Q: What does HSE06 hybrid DFT give for a vacancy of B next to a vacancy of N in BN (F-43m) (charge +2, spin 1, about C3v symmetry, nucleus: B with 4 N at 1.56 to 1.57 Å, 3.86 Å from the atom with the most spin, mean of 6 alike)?
A: The quadrupole coupling eQVzz/h of ¹¹B is 0.08 MHz, the net spin on the atom (in its Voronoi cell) is 0.004 electrons and the net p spin on the atom (in its PAW sphere) is 0.003 electrons.